First-principles data

With DFT (PBE), we obtain for the (100) face of Ga$_{3}$As$_{2}$P in I$\bar{4}$m2 (4.0-Å-thick slab) a surface energy σ of 0.47 J m⁻².

With PET-OMat-S (machine-learned potential), we obtain for the (100) face of Sr$_{2}$CuO$_{2}$Br$_{2}$ in I4/mmm (8.0-Å-thick slab) a surface energy σ of 0.73 J m⁻².

With DFT (PBEsol), we obtain for the (11-20) surface of InGaN2 in P3m1 (8.4 Å film) a surface energy σ of 1.38 J m⁻².

Calculations on the (001) face of tetragonal scheelite BiVO$_{4}$ (11.6-Å-thick slab) with DFT (PBE) (remark: doubtful: it includes the strain energy of another functional's geometry) yield a surface energy σ of 0.43 J m⁻².